DFT results

Formula  Space group  Case  Functional  Remark  Result  experiment
CaTl₂SnSe₄  #121  -  DFT (PBEsol)  -  lowest zone-centre optic mode frequency (negative when imaginary) 24.21 cm^-1  -
chalcopyrite CuBSe₂  -  -  hybrid DFT (HSE06)  -  computed energy gap 2.39 eV  -
NaIBr6  R-3  -  DFT (r2SCAN)  -  compression modulus 12 GPa  -
Zr₂N  #141  -  hybrid DFT (HSE06)  -  DOS near EF (about ±0.2 eV) 0.298 states/eV per atom  -
potassium niobium oxide  #99  -  DFT (r2SCAN)  -  lowest zone-centre optic mode frequency (negative when imaginary) -122.0 cm^-1  -
Rb₂LiYI₆  #225  -  WC  -  lowest zone-centre optic mode frequency (negative when imaginary) -28.69 cm^-1  -
AlB₄N₅  #82  at 4 GPa  DFT (r2SCAN)  -  volume change -1.150 %  -
CaLa2Ga3  P4/mmm  -  DFT (r2SCAN)  -  volume 26.0 Å³/atom  -
SrGe₅Te₆  #12  -  hybrid DFT (HSE06)  -  crystallographic density Dx 5.817 g/cm³; ⟨dNN⟩ 2.886 Å; length of lattice vector a 7.605 Å; unit-cell edge length b 12.88 Å; lattice parameter c 7.475 Å; cell angle beta (conventional cell) 108.5 degrees  -
CaSn₂  #164  +1.5% uniaxial strain along [11-20]  DFT (PBEsol)  -  strain energy 0.386 meV per atom; uniaxial stress σ (positive in tension) 0.417 GPa  -
LuGaO₃  #74  -  DFT (r2SCAN)  doubtful  harmonic average of the effective mass of holes over crystal directions 1.316 m₀  -
Hg4Se3Te  Amm2  -  SevenNet-l3i5+D3(BJ) (machine-learned potential)  -  volume 31.1 Å³/atom  -
Al2B3As3Sb2  Imm2  at 16 GPa  DFT (r2SCAN)  -  lowest zone-centre optic mode frequency (negative when imaginary) 42.07 cm^-1  -
dihafnium sulfide  #194  +1.5% biaxial strain in the (0001) plane  MS-B86bl  -  DOS near EF (about ±0.2 eV) 0.391 states/eV per atom; strain energy 5.716 meV per atom; average in-plane stress (σxx + σyy)/2 (tensile > 0) 3.370 GPa  -
KNa₃S₄O₁₀  #6  -  DFT (PBEsol)  doubtful  length of lattice vector a 6.198 Å; lattice parameter c 8.538 Å; cell angle beta (conventional cell) 103.9 degrees  -
In₂AlGaTeSe₃  #8  -  DFT (r2SCAN)  -  harmonic average of the effective mass of holes over crystal directions 0.589 m₀; energy relative to the composition-weighted average of In₂AlGaSe₄ and In₂AlGaTe₄ in their Cm forms 9.583 meV per atom  -
RuSn₂  #140  -  hybrid DFT (HSE06)  -  DOS near EF (about ±0.2 eV) 0.460 states/eV per atom  -
NiSn  P63/mmc  -  PBEsol+DMFT  -  max. long-lived d moment (PM state) 0.052 Bohr magnetons; largest instantaneous d-electron local moment 0.970 Bohr magnetons; quasiparticle mass renormalisation 1.205  -
wurtzite zinc sulphide  #186  -1.6% uniaxial strain along [11-20]  DFT (PBEsol)  -  lowest zone-centre optic mode frequency (negative when imaginary) 69.28 cm^-1; average lattice thermal conductivity at room temperature 40.80 W/(m·K); lattice contribution to the thermal conductivity normal to the c axis at room temperature 40.54 W/(m·K); κph ∥ c at room temperature 41.34 W/(m·K); lattice thermal conductivity (κxx + κyy + κzz)/3 at room temperature with one isotope per element 46.59 W/(m·K)  unstrained ZnS (F-43m): thermal conductivity = 27.2 W/(m K) (298 K, multispectral-grade CVD); unstrained ZnS (phase not stated): thermal conductivity = 0.27 W/(cm K), or 27 W/(m K) (300 K, pulse method); unstrained ZnS (wurtzite, P63mc): thermal conductivity = 27 W/(m K) (in the basal plane)
Au₆Cu  #123  -  DFT (PBEsol)  -  ΔEf 0.07 eV atom⁻¹  -
CoNi₃Si₈  #221  -0.75% uniaxial strain along [110]  DFT (PBEsol)  -  computed energy gap 0.00 eV  -
Cu₂InScO₄  #10  -  DFT (PBEsol)  -  ΔEf -1.79 eV atom⁻¹  -
Cs₄KCuO₂S  #123  -  DFT (r2SCAN)  without LO-TO splitting  highest Γ-point phonon frequency 625 cm^-1  -
kutnohorite CaMnC₂O₆  -  -  DFT (PBEsol)  -  volume 11.0 Å³/atom  -
Cs₄RbCuO₂Te  #123  -  r2SCAN+D4  -  electron effective mass m* 0.52 m₀  -
AuGaSTe  #24  -  DFT (PBEsol)  without LO-TO splitting  highest Γ-point phonon frequency 299 cm^-1  -
LuNi₄In  #216  -  SevenNet-0 (machine-learned potential)  without LO-TO splitting  highest Γ-point phonon frequency 275 cm^-1  -
BiSc3In2N6  P3m1  -  PET-OMat-S (machine-learned potential)  -  lowest zone-centre optic mode frequency (negative when imaginary) 41.92 cm^-1  -
Ga₂Al₂As₃Sb  #35  +3% uniaxial strain along [010]  hybrid DFT (HSE06)  -  lowest zone-centre optic mode frequency (negative when imaginary) 74.69 cm^-1  -
Ta₂W₃CN₄  #187  -  DFT (PBEsol)  -  elastic stiffness constant C33 745.6 GPa; elastic stiffness constant C44 119.2 GPa; νH 0.299; longitudinal acoustic velocity (polycrystalline average) 6.207 km/s; transverse wave speed cT in a polycrystalline solid 3.326 km/s; elastic-constant Debye temperature TD 506.5 K  -
RbBaSrO₆I  #146  -  DFT (PBEsol)  without LO-TO splitting  highest Γ-point phonon frequency 672 cm^-1  -
SnGe6C  Pm  -  DFT (LDA)  doubtful: it includes the strain energy of another functional's geometry  ΔEf 0.33 eV atom⁻¹  -